Simulation summary

Task: estimate the HSE result for an interstitial phosphorus atom in CdMg₃Te₄ (P4̄3m) (an ordered alloy) (remark: a lower state may be missing; this method missed its lab check).
Answer: lower end of the stable charge-state range -1 e